Computed values

Q: What does GGA-PBEsol give for tetragonal NpPd2Si2 (I4/mmm) (biaxially strained by +2.4% in the (110) plane) (remark: not the ground state)?
A: The calculated band gap is 0.00 eV.

Task: estimate the vdW-DF-cx result for monoclinic Li2MgY3S6 (C2/m).
Answer: calculated band gap 0.00 eV

Task: estimate the GGA-PBEsol result for Al5PAs3Sb (Imm2) (on the lattice of Ga5PAs3Sb).
Answer: calculated band gap 0.98 eV

Q: What does GW (G₀W₀@r2SCAN) give for cubic Sr2ScAgO6 (Fm-3m)?
A: The calculated band gap is 2.00 eV.

Q: What does r2SCAN+rVV10 give for hexagonal FeCo4Pt (P6/mmm) (shear strain of +1.5% between the [0001] and [11-20] directions)?
A: The calculated band gap is 0.00 eV.

Task: estimate the rSCAN result for LuGaB2O6 (R-3) (+3% biaxial strain in the (0001) plane).
Answer: calculated band gap 5.27 eV

Task: estimate the GGA-PBEsol result for orthorhombic LuScTa2N4O2 (Fmm2).
Answer: calculated band gap 1.02 eV

Task: estimate the HISS result for orthorhombic Hf3PO (Cmcm) (lattice fixed to that of Hf3PN).
Answer: calculated band gap 0.00 eV

Q: What does vdW-DF-cx give for rhombohedral ordered AlP0.2As0.8 (R-3m)?
A: The calculated band gap is 0.00 eV.

Task: estimate the HSE result for Mg3SnSi2O8 (C2/m).
Answer: calculated band gap 3.21 eV

Q: What does LDA give for monoclinic PtAuAg10 (Cm) (+1.6% [010] uniaxial strain, lateral dimensions fixed)?
A: The calculated band gap is 0.00 eV.

Q: What does HSE06+D3(BJ) give for orthorhombic ZrNb2WSe8 (Pmm2) (lattice fixed to that of VNb2WSe8)?
A: The calculated band gap is 0.00 eV.

Task: estimate the HSE result for monoclinic Ba2HfSe4 (P2_1/m) (shear strain of +1.12% between the [100] and [010] directions).
Answer: calculated band gap 3.00 eV

Q: What does LDA give for Al2SSeTe (Cm)?
A: The calculated band gap is 1.06 eV.

Q: What does r2SCAN-L give for monoclinic Nb2BiS6 (C2/m)?
A: The calculated band gap is 0.00 eV.

Q: What does TASK give for cubic Cr3Ge (Fm-3m) (biaxially strained by +1% in the (111) plane)?
A: The calculated band gap is 0.00 eV.
In experiments on unstrained Cr3Ge (A15, Pm-3n), the band gap is 0 eV (a metal, no gap).